First-principles data

1. Cr2AlC MAX phase in P63/mmc, #194, neutral V_Al defect: DFT-PBEsol vacancy-induced change in total magnetic moment 0.00 Bohr magnetons
2. ZnSnP2 in P-4m2, neutral Zn vacancy: DFT (r2SCAN) vacancy-induced change in total magnetic moment 0.00 Bohr magnetons
3. Hf2Sb in C2/m, neutral Hf vacancy: DFT (r2SCAN) vacancy-induced change in total magnetic moment 0.00 Bohr magnetons
4. Ta4PtZn2 in P6/mmm, neutral Zn vacancy: DFT (r2SCAN) vacancy-induced change in total magnetic moment 0.00 Bohr magnetons
5. Na3H5Se4O16 in P-1, #2, neutral V_O defect: DFT (r2SCAN) vacancy-induced change in total magnetic moment 0.00 Bohr magnetons
6. Lu3ThV4O12 (lutetium thorium vanadium oxide) in Pm, #6, neutral v_O defect: DFT (r2SCAN) vacancy-induced change in total magnetic moment 0.19 Bohr magnetons
7. BiOSe in I4/mmm, #139, neutral V_Se defect: DFT (r2SCAN) vacancy-induced change in total magnetic moment 0.00 Bohr magnetons
8. YNb3O6 in P6322, neutral Nb vacancy: DFT (r2SCAN) vacancy-induced change in total magnetic moment 1 Bohr magnetons
9. Li17Zn15N16 (lithium zinc nitride) in Cmm2, #35, neutral V_N defect: DFT (r2SCAN) vacancy-induced change in total magnetic moment 0.00 Bohr magnetons
10. Ni7MnO8 (nickel manganese oxide) in Fm-3m, #225, neutral V_Ni defect: r2SCAN+U vacancy-induced change in total magnetic moment -4 Bohr magnetons
11. Ca3GaAs3 (calcium gallium arsenide) in Pnma, #62, neutral V_Ga defect: DFT (r2SCAN) (remark: unsure) vacancy-induced change in total magnetic moment 0.00 Bohr magnetons
12. Cr2GeC in Cmcm, #63, neutral V_Ge defect: DFT (r2SCAN) vacancy-induced change in total magnetic moment 0.47 Bohr magnetons
13. trirutile ZnTa2O6, neutral V_O defect: DFT (r2SCAN) vacancy-induced change in total magnetic moment 0.00 Bohr magnetons
14. Na3In2P3 (sodium indium phosphide) in Cmc21, #36, neutral V_In defect: r2SCAN+rVV10 vacancy-induced change in total magnetic moment 1 Bohr magnetons
15. α-V2O5 in Pmmn, #59, neutral v_O defect: DFT (r2SCAN) vacancy-induced change in total magnetic moment 2 Bohr magnetons
16. LiSrYbAlSbSe2 in P63/mmc, #194, neutral V_Se defect: DFT (r2SCAN) vacancy-induced change in total magnetic moment 0.00 Bohr magnetons